First-principles data

[HSE06] slab of Al₀.₂₅Ga₀.₇₅N with Si₃N₄-covered polar faces, N atom (bonded to 2 Al at 1.89 to 1.92 Å and 2 Ga at 1.94 to 1.96 Å; 1.9 Å from the defect's centre; 1.3 Å into the Al0.25Ga0.75N from the interface at the metal face (0001) of Al0.25Ga0.75N) at an Al dangling bond (backed by three N) (charge 0; spin moment 1 μB; 0.7 Å into the Al0.25Ga0.75N from the interface at the metal face (0001) of Al0.25Ga0.75N) in a stack (remark: one small model of the interface): IAO partial charge on N in the ground state = -0.97 e
[r2SCAN] Pca2₁ Hf₀.₅Zr₀.₅O₂ with 3.12% Ca on cation sites, compensated by vacancies on 1.56% of O sites, biaxially strained (+2%) (111) film, single Zr₁₆Hf₁₅CaO₆₃ SQS, coherent polarization reversal, O-crossing path through Pbcm (cation planes traversed) (remark: not checked against measurements): energy barrier for polarization reversal = 166.5 meV per formula unit, total energy change on polarization reversal with the dopant configuration frozen = -1.5 meV per formula unit, spontaneous polarisation along c, taken as half the switched charge = 71.1 μC/cm2
[ωB97X-D3(BJ)] reactant complex of the gas-phase reaction CH3C(O)OH + Si(NH2)4 → NH3 + Si(NH2)3(OC(O)(CH3)), singlet; second reactant: a molecular model of an amino group; surface modeled: silicon nitride: ΔS with respect to the free reactants at 298 K and 1 bar = -148.0 J/(mol K), overall charge on the first reactant's atoms by Hirshfeld (stockholder) partitioning = -0.09 e
[HSE06 on r²SCAN geometries] amorphous In2O3, In atom (neighbours O at 2.04, 2.09 and 2.19 Å; nearest metal In at 3.19 Å; 2.46 Å from the defect) with the most spin in its sphere at an O vacancy holding one H (charge 0; as H on metal; the missing O was bonded to 3 In; nearest metals In at 2.1 Å, In at 2.5 Å, In at 2.5 Å, In at 3.3 Å and In at 3.6 Å) (remark: a learned potential made the glass; it may ionize in a larger cell; this form is never the stable one in HSE06): local s spin magnetization inside the PAW sphere = 0.186 electrons, α minus β p-electron population in the atom's PAW sphere = 0.098 electrons, d-projected spin population within the atomic PAW sphere = -0.001 electrons
[PBEsol ΔSCF on r²SCAN+rVV10 geometries] clean (110)-oriented RuAl surface, C atom (bonded to 2 H, C and Al, and to Ru of the surface; C-C 1.53 Å, C-Al 2.20 Å, C-surface Ru 2.32 Å) of intact adsorbed AlEt3, θ = 1.00 nm⁻² (remark: its lab check passed, but had no case like this): binding energy of the C 1s photoemission line (zero at the Fermi level, calibrated using one measured line) = 284.20 eV
[r²SCAN+rVV10//rev-vdW-DF2] elementary step *IrF₅ + *AlH₃F → *IrHF₅ + *AlH₂F on the Ir(111) surface (remark: the same calculation in rev-vdW-DF2 missed its lab check; a bond is so stretched that an adsorbate may be little more than its pieces; the barrier may be far too high, as the path may not begin at the reactant's lowest pose; no saddle, and the path may rise further): E_max(proposed path) − ΣE(separately adsorbed reactants) = 2.60 eV
[rev-vdW-DF2//r²SCAN+rVV10] enol form of acetylacetone adsorbed on the clean GaAs(110) surface, intact molecule, surface coverage 0.74 nm^-2 (remark: the same calculation in r2SCAN+rVV10 missed its lab check): electronic adsorption energy ΔE_ads, exothermic negative = -0.83 eV
[RPBE on rescaled rev-vdW-DF2 geometries] inward migration of H at the Mo₃Si(110) surface with Si termination, H coverage 1.5 × 10¹⁴ cm⁻², on-surface → subsurface (to 2.15 Å depth), lowest-energy site for each (remark: not checked against measurements): overall barrier height excluding zero-point energy = 0.90 eV
[rev-vdW-DF2] CH₃CH₂CH₂CH on the Si/Ti-terminated C54 TiSi₂(131) surface (a < b < c setting): shortest C-Si distance (adsorbate C, surface Si) = 1.88 Å, shortest C-Ti distance (adsorbate C, surface Ti) = 2.22 Å, shortest H-Ti distance (adsorbate H, surface Ti) = 2.01 Å, maximum C-C bond length within the adsorbate = 1.54 Å, adsorbate C–H bond length = 1.15 Å
[PBEsol] wurtzite GaN with 25% In on the cation sublattice, zero stress, one Ga₃₆In₁₂N₄₈ special quasirandom structure (SQS), single-domain (remark: not checked against measurements): elastic stiffness coefficient c11 (Voigt notation) = 301 GPa, elastic stiffness coefficient c12 (Voigt notation) = 122 GPa, elastic stiffness coefficient c13 (Voigt notation) = 94 GPa, elastic stiffness coefficient c33 (Voigt notation) = 327 GPa, elastic stiffness coefficient c44 (Voigt notation) = 77 GPa
[LAK on r²SCAN geometries] In₂O₃ (space group Ia-3) with 6.25% of the In atoms replaced by Ge (1.9×10²¹ cm⁻³), neutral dopant in a periodic supercell, site coordinated by 6 O, undoped r2SCAN lattice parameters, site symmetry -3, without SOC (remark: not checked against measurements; another form is close in energy, and other methods may prefer it): EF − EC (rigid-band approximation, undoped host at the same electron concentration) = 1.654 eV, rigid-band density of states at the Fermi level of the undoped host at the same electron concentration = 2.4e+21 per eV per cm³
[r²SCAN + harmonic transition-state theory] regular O atom near the interface of amorphous SiO2 on β-Ga2O3(-201), 3.1 Å into the amorphous SiO2 from interface 2, total charge +1, reaction: O-H → H on another O, sought towards the channel's middle (remark: one path at one site in one model; only H's modes are counted; no tunnelling; not checked against measurements): deuterium kinetic isotope effect (kH/kD) on the forward rate constant at 125 °C = 2.7, deuterium kinetic isotope effect (kH/kD) on the forward rate constant at 400 °C = 1.9, hydrogen-to-deuterium isotope effect on the backward reaction rate at 125 °C = 3.8, hydrogen-to-deuterium isotope effect on the backward reaction rate at 400 °C = 2.4
[r²SCAN+rVV10] Ru ad-cluster of 3 atoms on a freestanding MoS₂ sheet one layer thick, lacking one in 16 of its top S atoms, energetically best mounded or standing shape: shortest Ru-Ru internuclear distance in the cluster = 2.21 Å, nearest-neighbour distance to surface S = 2.33 Å, total Bader charge of the cluster = 0.31 e, ms of the cluster (Hirshfeld, net) = 3.8 μB, adhesion energy relative to the free cluster frozen in its supported geometry (positive = bound) = 5.53 eV
[HSE06-D3(BJ)//r²SCAN+rVV10] monoclinic ZrO₂(1̄11), hydroxylated (4.5 bridging OH per nm²), reaction O-H* + Ru(EtCp)2 → O-Ru(EtCp)* + EtCpH (Ru(EtCp)2 = bis(ethylcyclopentadienyl)ruthenium) at a full inhibitor layer of bis(dimethylamino)dimethylsilane (bound by SiMe2(NMe2)2 + H* → SiC4H12N* + C2H7N; 2.3 per nm²), lateral cell area: 1.33 nm² (remark: not checked against measurements; from a constrained structure, not a true saddle; its electronic state is in doubt; the reference layer relaxed to a lower form): transition-state energy referenced to the reactants at infinite separation = 6.30 eV, activation energy from the adsorbed state = 6.95 eV, change in transition-state energy on inhibition, inhibited minus uninhibited, most favourable site on each surface = 5.52 eV
[HSE06 on r²SCAN geometries] amorphous indium gallium oxide with an atomic In:Ga ratio of 1:5, Ga atom (bonded to 5 O; 3.56 Å from the defect) at an O vacancy holding two H (charge +2; as one H on metal and a hydroxyl; the missing O was bonded to 3 Ga; nearest metals Ga at 2.0 Å, Ga at 2.2 Å, Ga at 2.6 Å, Ga at 3.2 Å and Ga at 3.4 Å) (remark: such values missed their lab check; a learned potential made the glass): C_Q (e²qQ/h) of ⁷¹Ga = 23.8 MHz
[r²SCAN on r²SCAN+rVV10 geometries] 0.25 ML O(hcp)/Ru(0001)-(2×2), surface Ru atom (bonded to H and 9 Ru, and to Al of the adsorbate; 1.2 Å below the adsorbate-free surface's top heavy atom; one of 2 alike) beside reacted AlH3(NMe3) (split into C3H11AlN (on O and Ru) and H (on Ru)), θ = 0.99 nm⁻² (remark: other products may be lower): atoms-in-molecules (AIM) charge on Ru in the ground state = -0.16 e, Bader charge of Ru with the core hole (hole charge included) = -0.43 e, spread of the Ru 3d5/2 initial-state shifts across like atoms (highest minus lowest) = 0.14 eV
[HSE06] wurtzite GaN [P63mc], P on N's site next to a vacancy of N, in its lowest form at each charge (remark: its two charges lie on unlike sites or axes; not checked against measurements): donor level (0/+) above Ev = 2.77 eV, shift per unit pressure of the (+1/0) defect level measured from the valence band edge, ET − EV = -9 meV/GPa, shift per unit pressure of the (+1/0) trap depth measured from the conduction band edge, EC − ET = 47 meV/GPa
[r²SCAN+rVV10] polar orthorhombic (space group No. 29) HfO₂ co-substituted with La (3.12% of cation sites) and Al (3.12% of cation sites) plus compensating O-site vacancies (1.56% of O sites), stress-free, single Hf₃₀LaAlO₆₃ special quasirandom structure, collective polarization reversal through the Pbcm intermediate with oxygen crossing the cation planes: volume per cation at the transition state = 32.51 Å³, theoretical band gap Eg (at the transition state) = 4.0 eV
[r²SCAN molecular dynamics] fluorinated monoclinic HfO2(001), with 7.6 bridging F per nm², recoil ejection of O from the surface, single recoil event of 10.74 eV, O knocked outward at 0° to the surface normal, starting 0.21 Å below the highest atom, 2 O-Hf bonds to the substrate, 1.06 nm² supercell at 0 K: attractive force drawing O back to the surface after 4.87 fs = 5.96 eV/Å, attractive force drawing O back to the surface after 10.62 fs = 6.27 eV/Å, attractive force drawing O back to the surface after 16.82 fs = 3.26 eV/Å, attractive force drawing O back to the surface after 26.09 fs = 1.67 eV/Å, attractive force drawing O back to the surface after 37.24 fs = 1.08 eV/Å, attractive force drawing O back to the surface after 50.46 fs = 0.58 eV/Å
[DD-r²SCAN] elemental silicon (Si), Co at an interstitial site, total magnetic moment 2 μB for q = +1 and 1 μB for q = 0 (remark: the spin is unsure): donor level (0/+) above Ev = 0.99 eV, donor level (0/+) below Ec = 0.16 eV; vs experiment: Si (Fd-3m): defect level above the valence band 0.31 eV (for Co, donor, assigned to interstitial Co, site assignment unconfirmed)
[PBE0-D3(BJ)/SMD//B3LYP-D4] Si nitride Si-N bond cleavage by HF₂⁻ (Si(NH₂)₃-NHSi(OH)₃ cluster, aqueous phase), plus 3 explicit H2O, etchant conc. 1 M, proceeding associatively (remark: this method missed its lab check; the change with temperature is unreliable; probably overstates the barrier, as another protonated group would leave first; ωB97M-V's Si-N barriers are far below those from measured etch rates): log10 of the reaction rate per bond in 1/s from the Eyring equation at 80 °C with 1 M etchant = 6.5
[r2SCAN] amorphous 3:1:2 indium-gallium-zinc oxide, H atom (neighbours Zn at 1.74 Å (which has 4 O), In at 1.87 Å (5 O), In at 2.37 Å (5 O); nearest O at 2.60 and 2.63 Å) at an O vacancy holding one H (charge 0; as H on metal; the missing O was bonded to 2 In, 1 Ga and 1 Zn; nearest metals Zn at 1.9 Å, Ga at 2.0 Å, In at 2.1 Å, In at 2.2 Å and Ga at 3.7 Å) (remark: not checked against measurements; a learned potential made the glass; it may ionize in a larger cell; this form is never the stable one in HSE06): isotropic part of the ¹H hyperfine tensor = 65.2 MHz, smallest-magnitude principal value of the ¹H hyperfine tensor = 59.7 MHz, second-strongest principal hyperfine coupling to the hydrogen-1 nucleus = 61.3 MHz, A_max(¹H) (hyperfine principal value of largest magnitude) = 74.6 MHz
[HSE06 on r²SCAN geometries] amorphous gallium zinc oxide with an atomic Ga:Zn ratio of 1:5, Zn atom (neighbours O at 1.90, 1.99 and 2.06 Å; nearest metal Zn at 2.73 Å; 1.7 Å from the defect) with the most spin in its sphere at an O vacancy (charge +1; the missing O was bonded to 1 Ga and 2 Zn; nearest metals Zn at 1.7 Å, Zn at 1.8 Å, Ga at 2.5 Å, Zn at 2.7 Å and Zn at 2.8 Å) (remark: a learned potential made the glass; this form is never the stable one in HSE06): local s spin magnetization inside the PAW sphere = 0.077 electrons, α minus β p-electron population in the atom's PAW sphere = 0.068 electrons, d-projected spin population within the atomic PAW sphere = 0.003 electrons
[LAK with a full core hole on r²SCAN geometries] amorphous InGaZnO₄, O atom (neighbours Ga at 1.88 Å (which has 4 O), Zn at 1.99 Å (4 O), Zn at 2.11 Å (4 O), In at 2.26 Å (5 O); 1.75 Å from the defect) at an O vacancy (charge +2; the missing O was bonded to 1 In and 2 Zn; nearest metals In at 2.2 Å, Zn at 2.4 Å, Zn at 2.5 Å, Ga at 2.7 Å and Ga at 2.8 Å), broadening of 1 eV, energy axis shifted so the ZnO peak matches experiment (remark: not checked against measurements; a learned potential made the glass): X-ray absorption cross-section σ at O K-edge peak 1 of 2 = 1.29 Mb, O K-edge XANES peak height (absolute cross section, 2nd of 2 peaks) = 0.45 Mb
[HSE06 on r²SCAN geometries] InAs (space group F-43m) doped with 5.6×10²⁰ cm⁻³ Si occupying 3.12% of the As sublattice, regular array of uncharged dopant atoms, r2SCAN+rVV10-optimized cell of the undoped host, spin-orbit effects omitted (remark: not checked against measurements): penetration of the Fermi level into the valence band = 0.183 eV, conduction band edge energy measured from the Fermi level = 0.552 eV
[PBEsol + Boltzmann transport with a constant relaxation time] YPd₂Al [P6₃/mmc, hexagonal], at the r2SCAN equilibrium geometry (remark: the same calculation in r2SCAN missed its lab check on Hall coefficients for a constant mean free path; the mean Hall coefficient's sign depends on the scattering that is assumed): ordinary RH at 295 K (H ∥ a, low-field limit, negative if electron-like) = 0.265 ×10⁻¹⁰ m³/C, ordinary weak-field Hall coefficient at 295 K with the field along the c axis (negative for electron-like carriers) = 0.368 ×10⁻¹⁰ m³/C, orientationally averaged weak-field ordinary Hall coefficient at 295 K = 0.300 ×10⁻¹⁰ m³/C
[r²SCAN on PBEsol geometries] platinum monosilicide (PtSi) [Pnma, orthorhombic], random substitution of silicon by platinum, defect-to-lattice-site ratio 12.0:100, corresponding to 24% of the silicon positions (remark: the perfect host distorts too; the lattice partly rebuilt itself on relaxing; a cell changed shape, which a film might not allow): Fermi-level DOS per atom = 0.35 states/(eV atom)
[ωB97M-V/C-PCM//B3LYP-D4 with no outer waters] solution-phase binding step Cl⁻ + [RhCl₄(H₂O)₂]⁻ ⇄ [RhCl₅(H₂O)]²⁻ + H₂O (solvent: water) (remark: the same calculation in ωB97M-V/SMD missed its lab check): log10 of the association constant at 25 °C = 2.5
[ωB97M-V//PBE0-D3(BJ)] gas-phase reaction Zr(OMe)4 → ZrH(OMe)3 + HCHO (remark: not checked against measurements): reaction enthalpy at 298 K = 249.1 kJ mol⁻¹, ΔG (298 K, 1 bar) = 202 kJ mol⁻¹, ΔG (500 K, 1 bar) = 166 kJ mol⁻¹, ΔG (700 K, 1 bar) = 129 kJ mol⁻¹
[PBE0-D3(BJ)//ωB97X-D3(BJ)] appearance of F⁺ from gaseous TaF₄(NCO) under electron impact (co-products: TaF₃(NCO) + 2 e⁻) (remark: not checked against measurements): thermodynamic threshold energy at 0 K = 23.25 eV
[PBEsol ΔSCF on r²SCAN+rVV10 geometries] OH-terminated α-cristobalite SiO₂(101) bearing 4.9 single Si–OH groups per square nanometer, C atom (in C8H12HfNO2; bonded to H, 2 C and Hf; one of 5 alike) of the adsorbed product of the step O-Hf(C5H5)(NMe2)2* + HCOOH → O-Hf(C5H5)(NMe2)(O2CH)* + HNMe2 (earlier: HfCp(NMe2)3 binds at O-H and loses NMe2 as HNMe2), θ = 0.61 nm⁻² (remark: its lab check passed, but had no case like this; the product may have lower forms): C 1s BE (vs. E_vac of the adsorbate-free surface, one-point calibration to experiment) = 290.33 eV
[RPBE//rev-vdW-DF2] the reaction TaCp(CO)3* → Ta(CO)3* + (Cp)* on Si-terminated TaSi2(10-12) (remark: the surface itself rearranges; the barrier may be far too high, as the path may not begin at the reactant's lowest pose; no saddle was found on the path): proposed-path barrier height above the adsorbed initial state = 1.57 eV